Calculated properties

| compound | space group | system | functional | remark | result |
|---|---|---|---|---|---|
| I⁻ production by DEA to gas-phase SiFClI2 with SiFClI as the neutral fragment | - | - | B2GP-PLYP-D3(BJ)//ωB97X-D3(BJ) | not checked against measurements | thermochemical threshold Eth(0 K) 0.15 eV |
| gas-phase ion-pair formation e⁻ + MnMe(CO)2 → MnMe(CO)⁻ + CO⁺ + e⁻ | - | - | B2GP-PLYP-D3(BJ)//ωB97X-D3(BJ) | not checked against measurements; spin-contaminated | thermochemical threshold Eth(0 K) 14.03 eV |
| bare MgO(100) | - | reaction Mg* + CH3OH(g) → Mg(OCH3)* + H* (on O) at a top Mg atom (originally bonded to 5 O), 1.41 nm² cell | RPBE//r2SCAN+rVV10 | not checked against measurements; a state may be metastable | ligand uptake energy (negative = exothermic) 0.85 eV |
| diamond cubic elemental silicon | #227 | carbon in an interstitial position, charge -1, spin 1/2, about Cs symmetry, nucleus: Si with 1 C at 1.76 Å and 2 Si at 2.28 Å, with the most spin | PBEsol on HSE06 geometries | - | site spin magnetisation (Voronoi-cell integration) 0.268 electrons |
| SiCl3OCH(CH3)2 adsorbed on the (131) surface of C54-phase TiSi2 with mixed Si/Ti termination (lattice parameters a < b < c) | - | - | r2SCAN+rVV10//rev-vdW-DF2 | the same calculation in rev-vdW-DF2 missed its lab check | Ead (negative = bound) -1.27 eV; formation energy against CH4(g), H2O(g), SiH4(g), HCl(g) and H2(g) -2.48 eV |
| pair of neutral Zn and Pt atoms in vacuum | - | best candidate found for the electronic ground state | scalar-relativistic r2SCAN | - | HOMO level at 0.35 Å separation -2.70 eV; HOMO level at 0.4 Å separation -2.78 eV; HOMO level at 0.45 Å separation -2.92 eV; HOMO level at 0.5 Å separation -4.28 eV; HOMO level at 0.6 Å separation -5.67 eV; HOMO level at 0.7 Å separation -5.43 eV |
| a shorted capacitor of wurtzite AlN (0001) between Re(0001) electrodes | - | 8 cation planes thick, hcp Re strained to fit the film, abrupt single-domain model | TASK on r2SCAN+rVV10 geometries | not checked against measurements | electric field across the film thickness (negative when opposing the polarisation) 1.3 MV/cm |
| amorphous In-Ga-Zn-O (In:Ga:Zn = 1:3:2) | - | Ga atom (bonded to 4 O at 1.79 to 1.86 Å) (the lower in coupling of 2 such), defect-free, melt-quenched sample 1 | DFT (r2SCAN) | such values missed their lab check; a learned potential made the glass | NQCC C_Q for Ga-71 -17.8 MHz; quadrupolar asymmetry parameter ηQ 0.69 |
| NH3 on bare alpha-Al2O3(1-102) | - | associative (non-dissociative) adsorption at 0.82 nm⁻² | HSE06-D3//r2SCAN+rVV10 | - | energy of adsorption, negative when adsorption is favorable -1.73 eV |
| amorphous In-Zn oxide (In:Zn = 1:3) | - | Zn atom (bonded to 4 O; 3.82 Å from the defect) at an O vacancy (charge 0; the missing O was bonded to 1 In and 3 Zn; nearest metals Zn at 1.7 Å, In at 1.9 Å, Zn at 1.9 Å, Zn at 2.2 Å and Zn at 3.0 Å) | HSE06 on r2SCAN geometries | such values missed their lab check; a learned potential made the glass; it may ionize in a larger cell | ⁶⁷Zn quadrupolar coupling constant C_Q -21.8 MHz |
| amorphous In-Ga-Zn-O (In:Ga:Zn = 5:1:6) | - | O atom (of a hydroxyl; neighbours Zn at 1.94 Å (which has 4 O), Zn at 2.22 Å (5 O), In at 2.26 Å (6 O); H at 0.991 Å; 0.99 Å from the defect) at interstitial H (charge +1; as a hydroxyl; nearest metals Zn at 2.2 Å, Zn at 2.3 Å, Zn at 2.4 Å, In at 2.8 Å and In at 2.9 Å) | r2SCAN ΔSCF | a learned potential made the glass; without the cell's charged background, about 0.2 eV higher per unit of positive charge | core-electron binding energy shift ΔCEBE of O 1s from the O mean in the defect-free film 1.33 eV |
| the reaction NHNH* → NHN* + H* on W(110) | - | - | harmonic transition-state theory on r2SCAN+rVV10//rev-vdW-DF2 | the same calculation in rev-vdW-DF2 missed its lab check on barriers | log₁₀ of the forward rate constant kf (s⁻¹) at 200 °C 2.2; log₁₀ of the forward rate constant kf (s⁻¹) at 300 °C 4.2; log₁₀ of the forward rate constant kf (s⁻¹) at 400 °C 5.6; log10(k_rev/s⁻¹) at 300 °C, per site at unit coverages -2.4; log10 of the fraction of gas-phase collisions with the surface that lead to reaction at 300 °C 0.0 |
| amorphous In-Ga-Zn oxide (In:Ga:Zn = 2:1:2) | - | In atom (bonded to 5 O; 2.78 Å from the defect) at interstitial H (charge +1; as a hydroxyl; nearest metals In at 2.5 Å, Zn at 2.7 Å, In at 2.8 Å, Ga at 2.9 Å and In at 3.1 Å) | DFT (r2SCAN) | such values missed their lab check, which had only other elements; a learned potential made the glass | ¹¹⁵In C_Q 221 MHz; quadrupolar asymmetry parameter ηQ 0.85 |
| gas-phase ion-pair formation e⁻ + GeCl4(NHMe2) → GeCl3(NHMe2)⁺ + Cl⁻ + e⁻ | - | - | B2GP-PLYP-D3(BJ)//ωB97X-D3(BJ) | not checked against measurements | thermochemical threshold Eth(0 K) 5.78 eV |
| Al on Mo's site in free-standing monolayer 2H-MoTe2 | - | - | hybrid DFT (HSE06) | such values missed their lab check | (0/-) level relative to the valence band maximum 0.87 eV; (0/-) level's depth below the conduction band minimum 0.70 eV; absolute (0/-1) transition level (vacuum level = 0) -4.35 eV; (-/2-) level relative to the valence band maximum 1.40 eV; (-/2-) level's depth below the conduction band minimum 0.17 eV; absolute (-1/-2) transition level (vacuum level = 0) -3.81 eV |
| reduction half-cell [Ge(OH)3(H2O)2]⁺ + 2 e⁻ ⇌ [Ge(OH)3]⁻ + 2 H2O (aqueous) | - | - | DLPNO-CCSD(T)/CBS//B3LYP-D4 plus ωB97M-V/SMD solvation with no outer waters and a literature proton hydration energy | the same calculation in ωB97M-V/SMD missed its lab check; the method's mean absolute error on like measurements is 0.29 V | standard electrode potential vs SHE -0.18 V |
| IrCl3(ad) + H(ad) → IrCl2(ad) + HCl(ad) on IrSi(011) (Si termination, b < a < c) | - | - | optB88-vdW//rev-vdW-DF2 | this method puts whole depositions too far uphill; a bond is so stretched that an adsorbate may be little more than its pieces | ΔE_rxn (species adsorbed separately) 0.45 eV |
| B2 ScAg | Pm-3m | - | RPBE + Boltzmann transport | the same calculation in r2SCAN missed its lab check | resistivity due to electron-phonon scattering at 295 K 18.4 μΩ cm; resistivity due to electron-phonon scattering at 373 K 23.4 μΩ cm; resistivity due to electron-phonon scattering at 673 K 42.2 μΩ cm |
| a-InGaZnO4 cooled at a rate of 3 × 10¹² K/s | - | O atom (bonded to 1 In, 1 Ga and 2 Zn; 3.09 Å from the defect) at an O vacancy holding one H (charge +1; as H on metal; the missing O was bonded to 1 Ga and 3 Zn; nearest metals Ga at 1.8 Å, Zn at 1.9 Å, Zn at 2.9 Å, Zn at 3.1 Å and Ga at 3.3 Å) | LAK on r2SCAN geometries | such values missed their lab check; a learned potential made the glass; includes a lasting rearrangement of the glass | ¹⁷O quadrupole coupling C_Q (eQV_zz/h) 2.51 MHz |
| hydroxylated monoclinic ZrO2(-111), with 4.5 bridging OH per nm² | - | tetrakis(dimethylamido)hafnium adsorbed on a full inhibitor layer of butylphosphonic acid (bound by BuPO3H2 + OH* → PC4H10O3* + H2O; 4.5 per nm²), less one molecule per cell,, 1.33 nm² cell | transition-state theory on ωB97M-V//r2SCAN+rVV10 | not checked against measurements; the reference layer relaxed to a lower form; with estimated vibrations | Arrhenius activation energy for molecular desorption (250 °C) 0.80 eV; base-10 logarithm of the rate constant for desorption of the intact molecule in s⁻¹ at 150 °C 9.5; base-10 logarithm of the rate constant for desorption of the intact molecule in s⁻¹ at 250 °C 11.4; base-10 logarithm of the rate constant for desorption of the intact molecule in s⁻¹ at 350 °C 12.6 |
| polar orthorhombic Hf0.5Zr0.5O2 (space group 29) with a cation-site Ti fraction of 6.25% | - | (111) thin film, in-plane biaxial strain +2%, one Hf15Zr15Ti2O64 quasirandom supercell, homogeneous ferroelectric switching with the path passing through the tetragonal polymorph | DFT-PBEsol | not checked against measurements | transition-state energy for polarization switching, relative to the initial polar state 42.3 meV per formula unit; ΔE between final and initial polarization states, E_final − E_initial, with dopants kept on their original sites 4.5 meV per formula unit; Psp (half the switching charge along c) 47.0 μC/cm2 |
| gaseous SiBrI3 | - | 10 Pa in 100 Pa N2 | unimolecular rate theory on r2SCAN-D4//PBE0-D3(BJ) | the same calculation in ωB97M-V missed its lab check on main-group rates | log10 of the upper-bound overall first-order rate of one-step unimolecular decomposition in s⁻¹ at 100 °C -19.4; log10 of the upper-bound overall first-order rate of one-step unimolecular decomposition in s⁻¹ at 200 °C -12.4; log10 of the upper-bound overall first-order rate of one-step unimolecular decomposition in s⁻¹ at 300 °C -8.0; log10 of the upper-bound overall first-order rate of one-step unimolecular decomposition in s⁻¹ at 400 °C -5.0; conservative (lower-bound) decomposition temperature, total one-step unimolecular rate of 0.01 s⁻¹ 550 °C |
| gas-phase reaction CHCCHCHCCH → CHCCHCCCH + H | - | - | RPBE//PBE0-D3(BJ) | - | ΔH_298K of reaction 383.2 kJ/mol |
| tetragonal (P42/nmc) ZrO2 with La on 6.25% of the cation sites and compensating vacancies on 1.56% of the O sites | - | clamped to the polar phase's (111) plane at +3% biaxial strain, in its own lowest orientation, one quasi-random Zr30La2O63 cell | DFT (r2SCAN) | not checked against measurements; the tetragonal cell is distorted, and is tetragonal only on average | mean high-frequency relative permittivity 4.90 |
| an isolated pair of neutral N and Te atoms | - | lowest electronic state found, relative to the separate atoms | scalar-relativistic MP2 | not checked against measurements | E_int at R = 0.45 Å 1035.6 eV; E_int at R = 0.5 Å 769.0 eV; E_int at R = 0.6 Å 436.7 eV; E_int at R = 0.7 Å 260.4 eV; E_int at R = 0.8 Å 162.7 eV; E_int at R = 0.9 Å 104.2 eV |
| pair of neutral Na and Ar atoms in vacuum | - | pair energy minus the sum of the isolated-atom energies, lowest state found | scalar-relativistic CCSD(T) | not checked against measurements | E_int at R = 0.125 Å 10075.4 eV; E_int at R = 0.15 Å 7402.3 eV; E_int at R = 0.2 Å 4321.4 eV; E_int at R = 0.25 Å 2715.1 eV; E_int at R = 0.3 Å 1820.6 eV; E_int at R = 0.35 Å 1293.2 eV |
| gas-phase reaction Y(SMe)3 → Y(SMe)2 + SMe | - | - | PBE0-D3(BJ) | - | Y-S internuclear distance to the outgoing ligand in the undissociated reactant 2.531 Å; total WMBO to the leaving ligand 0.99; relaxed force constant of the bond that breaks 163 N/m; atoms-in-molecules (AIM) charge on the leaving ligand in the reactant -0.66 e; electronic dissociation energy to frozen fragments 384 kJ/mol |
| fcc iridium | #225 | iridium-vacancy-assisted migration of iridium-site chromium, path: the lowest for long-range travel | DFT-PBEsol | a rival form or path lies close; this method missed its lab check | migration volume (positive if pressure raises the barrier) 3.0 Å^3; rate of change of the diffusion barrier with equibiaxial tensile strain in the (111) plane, lowest value over orientations -165 meV/%; rate of change of the diffusion barrier with equibiaxial tensile strain in the (111) plane, highest value over orientations -87 meV/%; (∂Em/∂ε)_min over orientations, uniaxial stress along [100], tension positive -146 meV/%; max. dE_m/dε over orientations (uniaxial stress ∥ [100], tensile ε > 0) 26 meV/% |
| pair of neutral Cu and Cs atoms in vacuum | - | pair energy minus the sum of the isolated-atom energies, lowest state found | scalar-relativistic LDA | not checked against measurements | E_int at R = 1.4 Å 25.74 eV; E_int at R = 1.5 Å 16.22 eV; E_int at R = 1.6 Å 9.958 eV; E_int at R = 1.8 Å 3.124 eV; E_int at R = 2 Å 0.149 eV; E_int at R = 2.2 Å -1.193 eV |
| single Mo adatom on Co(0001) with 0.25 ML Ni substituted into the top layer | - | - | RPBE | the same calculation in r2SCAN+rVV10 missed its lab check on metal adatoms; functionals disagree on its spin; the added element's arrangement is assumed | E_ads (vs. isolated atom, negative = bound) -3.399 eV |
| gas-phase dissociative electron attachment e⁻ + SiF3(dmp) → SiF3⁻ + dmp | - | dmp: 3-dimethylaminopropyl | ωB97M-V//ωB97X-D3(BJ) | not checked against measurements | thermochemical threshold Eth(0 K) 1.95 eV |
| pair of neutral Co and Ge atoms in vacuum | - | pair energy minus the sum of the isolated-atom energies, lowest state found | scalar-relativistic ωB97M-V | not checked against measurements | E_int at R = 0.6 Å 742.7 eV; E_int at R = 0.7 Å 440.0 eV; E_int at R = 0.8 Å 264.1 eV; E_int at R = 0.9 Å 159.2 eV; E_int at R = 1 Å 96.81 eV; E_int at R = 1.1 Å 58.91 eV |